Compound & Symmetry & Case & Functional & Remark & Result \\
\hline
Ti6Bi2N & - & (0001) film, about 14 Å thick (on the ordered crystal's own axes) & BEEF-vdW & - & density of states within about 0.2 eV of the Fermi energy 1.255 states/eV per atom \\
V2NiO6 & C2/c, No. 15 & O_i^{0} center, 36-atom cell & PBEsol & - & net spin magnetic moment per cell 8 μB; max. atomic spin moment ms 1.497 μB \\
HgMgS2 & Cm, No. 8 & (0 1 0) facet, 7.6 Å film & HSE06 & - & theoretical bandgap energy 2.6 eV \\
Au5Sn & R32 & Rh substituting for Sn, 1 in 4 & r2SCAN & - & lattice parameter a 5.075 angstrom; c lattice constant 14.52 angstrom; doped-site bond distance d_avg, averaged over the 12 nearest neighbours 2.885 angstrom; atomic volume change ΔΩ/Ω0 -2.124 % \\
RuCuAl4 & I4/mmm & Ag substituting for Ru, 1 in 4 & HSE06 & - & density of states within about 0.4 eV of the Fermi energy 0.318 states/eV per atom \\
Bi2PdCs2 & C2/c, No. 15 & K_Cs center (18-fold site), 1 in 12 & PBEsol & - & ΔE_sub 0.3 eV \\
AuCa6Sb2 & P-62m, No. 189 & (10-10) facet, 21.3 Å film & HSE06 & doubtful: it includes the strain energy of another functional's geometry & specific surface energy 0.5 J m⁻² \\
Ni8Co4Fe & C2/m, No. 12 & (1 0 0) facet, 11.7 Å film & HSE06 & - & density of states within about 0.2 eV of the Fermi energy 0.231 states/eV per atom; near-EF spin polarization -23.61 %; max. atomic spin moment ms 3.343 μB \\
Rh2RuFeLa4Ge8 & Cm, No. 8 & - & PET-OMat-S (machine-learned potential) & - & GH 41.90 GPa; VRH Young's modulus 108.8 GPa; maximum zone-centre vibrational frequency of the computational cell 272.1 cm⁻¹; ΔH_mix relative to La2FeRhGe4 (Amm2) and La2RuRhGe4 (Amm2) -1.775 meV atom⁻¹; Poisson's ratio (Voigt–Reuss–Hill average) 0.298; polycrystalline longitudinal sound velocity 4.379 km/s \\
NbTi4CN4 & I4/mmm, No. 139 & V_Ti^{0} center (next to 6 N), 50-atom cell, from the pure elements & MACE-MPA-0 (machine-learned potential) & - & defect formation energy 3.3 eV \\
AlWO4 & Cmmm, No. 65 & - & v2-sregTM & - & density of states within about 0.4 eV of the Fermi energy 0.184 states/eV per atom \\
AlAuHf & P31m, No. 157 & V_Hf^{0} center, 27-atom cell & HSE06 & - & density of states within about 0.4 eV of the Fermi energy 0.313 states/eV per atom \\